Simulation summary

| formula | space group | case | functional | result |
|---|---|---|---|---|
| Zr$_5$Rh$_2$In$_4$ | Pbam | r2SCAN cell and atomic positions, with b > a > c | r2SCAN | G/A (ballistic) across (001) 0.365 ×10¹⁵ S/m²; G/A (ballistic) across (100) 0.117 ×10¹⁵ S/m²; G/A (ballistic) across (010) 0.0804 ×10¹⁵ S/m²; G/A (ballistic) across (110) 0.112 ×10¹⁵ S/m²; G/A (ballistic) across (101) 0.336 ×10¹⁵ S/m²; G/A (ballistic) across (011) 0.359 ×10¹⁵ S/m² |
| Lu6Ni2Sn | Immm | r2SCAN structure, axes a < b < c | r²SCAN + SOC | G/A (ballistic) across (001) 0.152 ×10¹⁵ S/m²; G/A (ballistic) across (100) 0.170 ×10¹⁵ S/m²; G/A (ballistic) across (010) 0.153 ×10¹⁵ S/m²; G/A (ballistic) across (110) 0.164 ×10¹⁵ S/m²; G/A (ballistic) across (101) 0.168 ×10¹⁵ S/m²; G/A (ballistic) across (011) 0.153 ×10¹⁵ S/m² |
| SrAuCd | Pnma | r²SCAN geometry, b < a < c setting | r2SCAN | G/A (ballistic) across (111) 0.439 ×10¹⁵ S/m² |
| SrAg$_4$Sb$_2$ | R-3m | at the r2SCAN equilibrium geometry | HSE06 | G/A (ballistic) across (0001) 0.0818 ×10¹⁵ S/m²; G/A (ballistic) across (10-10) 0.101 ×10¹⁵ S/m²; G/A (ballistic) across (11-20) 0.101 ×10¹⁵ S/m²; G/A (ballistic) across (10-11) 0.102 ×10¹⁵ S/m² |